r2SCAN+rVV10 predicts that XeF2 adsorbed on OH/H2O-terminated GaN(0001), 3 OH and 1 H2O per 4 top Ga atoms (coverage 0.95 × 10¹⁴ cm⁻², molecular state) (remark: the slab has an unscreened polarization field; the surface is metastable, as it has a lower form; at best metastable, as a reacted form is lower in r2SCAN+rVV10) has a surface preparation energy (distortion to the adsorption geometry) of 0.22 eV, an energy cost of distorting the adsorbate from its free geometry to its adsorbed geometry of 0.01 eV, an interaction term of the adsorption energy, with adsorbate and surface in their deformed geometries of -0.68 eV, a non-local dispersion part of the adsorption energy of -0.22 eV, a ΔE_ZPE on adsorption of 0.02 eV and a maximum harmonic frequency of the adsorbate of 511 1/cm.

r2SCAN+rVV10 predicts that C2H6 on the chlorinated monoclinic HfO2 (-111) surface (Cl: 2.3 terminal, 6.9 bridging per nm²) (coverage 0.76 × 10¹⁴ cm⁻², molecular state) has a surface preparation energy (distortion to the adsorption geometry) of 0.00 eV, an energy cost of distorting the adsorbate from its free geometry to its adsorbed geometry of 0.00 eV, an interaction term of the adsorption energy, with adsorbate and surface in their deformed geometries of -0.23 eV and a non-local dispersion part of the adsorption energy of -0.17 eV.

r2SCAN+rVV10 predicts that Hf(NMe2)4 adsorbed on Ge(110), with one H on each top Ge atom (coverage 0.74 × 10¹⁴ cm⁻², molecular state) has a surface preparation energy (distortion to the adsorption geometry) of 0.01 eV, an energy cost of distorting the adsorbate from its free geometry to its adsorbed geometry of 0.03 eV, an interaction term of the adsorption energy, with adsorbate and surface in their deformed geometries of -0.60 eV and a non-local dispersion part of the adsorption energy of -0.46 eV.

r2SCAN+rVV10 gives ruthenocene on a clean palladium (111) surface (coverage 0.95 × 10¹⁴ cm⁻², molecular state) (remark: partly dissociated, with a bond stretched by over 18%) a surface preparation energy (distortion to the adsorption geometry) of 0.20 eV, an energy cost of distorting the adsorbate from its free geometry to its adsorbed geometry of 5.60 eV, an interaction term of the adsorption energy, with adsorbate and surface in their deformed geometries of -7.51 eV and a non-local dispersion part of the adsorption energy of -1.09 eV.

r2SCAN+rVV10 predicts that aniline adsorbed on AlN(10-10), with one F on each top Al and one H on each top N (coverage 1.08 per nm², intact) has a surface preparation energy (distortion to the adsorption geometry) of 0.11 eV, an energy cost of distorting the adsorbate from its free geometry to its adsorbed geometry of 0.02 eV, an interaction term of the adsorption energy, with adsorbate and surface in their deformed geometries of -1.00 eV and a non-local dispersion part of the adsorption energy of -0.37 eV.